gas-phase ion-pair formation e⁻ + PHEt → PEt⁺ + H⁻ + e⁻
functional: B2GP-PLYP-D3(BJ)//ωB97X-D3(BJ)
remark: not checked against measurements
thermochemical threshold energy at 0 K: 10.76 eV

zinc-blende GeSi (F-43m), interstitial Zn, ordered model, neutral, 1e20 defects/cm³
functional: PBEsol (partly with r2SCAN force constants) + T-matrix and Boltzmann transport
remark: the same calculation in r2SCAN missed its lab check; from a small supercell, whose images affect the defect strongly; the real, disordered material conducts heat much less well
lattice thermal conductivity at 300 K (with only the defect's force-constant change, as if it had no mass): 67.4 W/(m K)